Experimentally, HgSe (F-43m) has a band gap of 0.0 eV (zero-gap material). According to HSE03, zinc blende HgSe in F-43m, No. 216 has a theoretical bandgap of 0.0 eV. According to r2SCAN, WPt2Co intermetallic in Cmmm, No. 65 has an a of 3.849 Å, a unit cell dimension b of 3.853 Å, a unit-cell edge length c of 7.779 Å, a ρ of 18.22 g/cm³, a nearest-neighbor distance averaged over all atoms of 2.709 Å and an average distance from Co to its 12 nearest neighbors of 2.711 Å. At the r²SCAN+rVV10+SOC level, Mg2SnPbS2Se2 in Cm, No. 8 (uniaxially strained by +2% along [001]) shows a strain energy E_s of 1.629 meV per atom and a uniaxial stress (+ tensile, − compressive) of 1.136 GPa. At the optB88-vdW level, Ag2NiAl3 in P4/mmm (remark: without LO-TO splitting) shows a top zone-centre optical mode of 320 cm^-1.